crystal; symmetry; functional; remark; result
Ag₂CuO₄P; P1, #1; DFT-r2SCAN; signs depend on the cell's orientation; "d11 -1.8 pC/N; d12 9.5 pC/N; d13 -8.5 pC/N; d14 -3.9 pC/N; d15 -0.1 pC/N; d16 11.0 pC/N"
AlCa₂FO₉Si₂Ti; P1, #1; DFT-r2SCAN; signs depend on the cell's orientation; "d11 0.1 pC/N; d12 0.1 pC/N; d13 0.3 pC/N; d14 -0.3 pC/N; d15 -0.7 pC/N; d16 0.8 pC/N"
OZn; P6₃mc, #186; DFT-r2SCAN; signs depend on the cell's orientation; "d15 -13.9 pC/N; d31 -4.3 pC/N; d33 8.6 pC/N"
AgF₆MgY; P4₂nm, #102; DFT-r2SCAN; signs depend on the cell's orientation; "d15 -3.2 pC/N; d31 -1.2 pC/N; d33 2.1 pC/N"
Y2CrVO8; F222; r2SCAN+U and HSE06; signs depend on the cell's orientation; "d14 -6.5 pC/N; d25 0.2 pC/N; d36 -1.3 pC/N"
half-Heusler BiNiY; F-43m, #216; DFT-r2SCAN; signs depend on the cell's orientation; d14 5.1 pC/N
Al₂Se₂Te₂Zn; P1, #1; r2SCAN+rVV10 and r2SCAN; signs depend on the cell's orientation; "d11 -0.5 pC/N; d12 0.1 pC/N; d13 -0.2 pC/N; d14 2.0 pC/N; d15 -0.5 pC/N; d16 0.1 pC/N"
Bi2O3; P-421c; DFT-r2SCAN; signs depend on the cell's orientation; "d14 -15.2 pC/N; d36 -7.8 pC/N"
Cr4OF11; P2; r2SCAN+U and HSE06; signs depend on the cell's orientation; "d14 0.4 pC/N; d16 -0.9 pC/N; d21 0.0 pC/N; d22 -0.5 pC/N; d23 -0.2 pC/N; d25 0.0 pC/N"
AsBO₅Pb; P3₁, #144; DFT-r2SCAN; signs depend on the cell's orientation; "d11 1.8 pC/N; d14 3.0 pC/N; d15 0.0 pC/N; d22 0.6 pC/N; d31 0.1 pC/N; d33 -1.6 pC/N"
Na₃VO₄·3H₂O; R3, #146; DFT-r2SCAN; signs depend on the cell's orientation; "d11 -1.3 pC/N; d14 5.0 pC/N; d15 -10.8 pC/N; d22 -6.6 pC/N; d31 -2.6 pC/N; d33 -3.0 pC/N"
ZrW2O8; P213; DFT-r2SCAN; signs depend on the cell's orientation; d14 6.3 pC/N
liberite (BeLi₂O₄Si); -; DFT-r2SCAN; signs depend on the cell's orientation; "d31 0.6 pC/N; d32 -0.7 pC/N; d33 0.1 pC/N; d35 -2.3 pC/N"
Al₅P₃Se₃; Pmm2, #25; DFT-r2SCAN; signs depend on the cell's orientation; "d15 1.6 pC/N; d24 4.9 pC/N; d31 0.2 pC/N; d32 1.0 pC/N; d33 -0.4 pC/N"
Al₃N₄Sc; Cm, #8; DFT-r2SCAN; signs depend on the cell's orientation; "d11 -6.1 pC/N; d12 2.9 pC/N; d13 0.9 pC/N; d15 -14.8 pC/N; d24 3.8 pC/N; d26 1.5 pC/N"
DyAl3(BO3)4; R32; DFT-r2SCAN; signs depend on the cell's orientation; "d11 5.7 pC/N; d14 -8.4 pC/N"